DFT results

cubic cadmium sulphide in F4̄3m, No. 216, +2% uniaxial strain along [001], other dimensions held by GGA-PBEsol → computed lowest direct band-gap energy E_dir 0.951 eV; vs experiment: unstrained CdS (sphalerite, F-43m): band gap 2.42 eV (298 K)
Pb₂HgSnS₄ in Pmm2, No. 25 by GGA-PBEsol → cell volume per atom 24 Å³ per atom
Rb2TlSbO4 in Imm2, on the lattice of Rb2TlPO4 by r²SCAN → lowest zone-centre optic mode frequency (negative when imaginary) 14.60 1/cm, direction-averaged optical dielectric constant 3.692, polarization-averaged long-wavelength refractive index 1.921
Zr7In in Fm-3m by HSE → computed band gap 0.0 eV
strontium thioaluminate in I422, No. 97 by GGA-PBEsol → computed lowest direct band-gap energy E_dir 3.810 eV
AgGa2PTe2 in I-4m2 by r²SCAN → electron effective mass m* 0.07 m0
RbK4AuSb2 in R-3m by vdW-DF-cx → cell volume per atom 37 Å³ per atom
MgZn₅S₄Se₂ in P3m1, No. 156 by GGA-PBEsol → formation energy per atom -0.9 eV atom⁻¹
orthorhombic barium disilicide, +1% uniaxial strain along [001] by r²SCAN → computed band gap 1.0 eV; vs experiment: unstrained BaSi2 (orthorhombic BaSi2 type, Pnma): band gap 1.3 eV (300 K, indirect)
HfZrTi2N4 in I4/mmm by PBEsol+DMFT → maximum PM-phase persistent d-shell moment 0.148 Bohr magnetons, maximum short-time (τ = 0) d-shell moment 1.455 Bohr magnetons, quasiparticle mass enhancement 1/Z 1.191
rock-salt yttrium mononitride in Fm3̄m, No. 225, +1.5% uniaxial strain along [001] by PET-OMAD-S (machine-learned potential) → lowest zone-centre optic mode frequency (negative when imaginary) 174.9 1/cm
CrTaF₆ in Fm3̄m, No. 225 by PBEsol+DMFT → maximum PM-phase persistent d-shell moment 4.904 Bohr magnetons, maximum short-time (τ = 0) d-shell moment 4.914 Bohr magnetons
Al₄RhNi in I422, No. 97 by r²SCAN → density ρ 5.020 g/cm^3, mean distance to the closest neighbouring atom 2.503 Å, lattice parameter a 5.852 Å, lattice constant c 5.207 Å, average distance from the Al site to its 4 nearest neighbors 2.503 Å
BeCdSe₂ in Pmc2₁, No. 26 by GGA-PBEsol → electron effective mass m* 0.15 m0
Mg₂Se₃S in Pm, No. 6 by GGA-PBEsol (remark: doubtful: it relaxed to a cell whose proportions differ from the given one's by over 8%) → formation energy per atom -0.8 eV atom⁻¹
Al4N3As in R-3m by GGA-PBEsol → density of states N(E) averaged over approximately EF ± 0.2 eV 0.142 states/eV per atom
Ca₄Bi₆O₁₃ in Amm2, No. 38 by GGA-PBEsol → static k value 25
W₂IrRh in Pmm2, No. 25 by PET-OMat-S (machine-learned potential) → lowest zone-centre optic mode frequency (negative when imaginary) 87.67 1/cm
Li2PdF3Cl in Amm2 by HSE (remark: doubtful) → electron effective mass m* 0.89 m0
Zr₃S₃Se₂Te in P3m1, No. 156, -2.4% biaxial strain in the (0001) plane, other dimensions held by r²SCAN+D3(BJ)+SOC → density of states N(E) averaged over approximately EF ± 0.2 eV 0.183 states/eV per atom, strain energy Es 12.06 meV atom⁻¹, avg. in-plane stress (+ = tension) -3.524 GPa
Sc₂GaAlN₄ in P4/mmm, No. 123, -1.2% biaxial strain in the (001) plane by r²SCAN → computed lowest direct band-gap energy E_dir 1.181 eV
HfZr₃Ag₂ in P4mm, No. 99 by r²SCAN+D3(BJ)-ATM → formation energy per atom -0.1 eV atom⁻¹
Pd2Ni2GeSi in P4mm by PET-OMat-S (machine-learned potential) → lowest zone-centre optic mode frequency (negative when imaginary) 108.0 1/cm
GaAl2BN4 in I-42m by GGA-PBEsol → static k value 10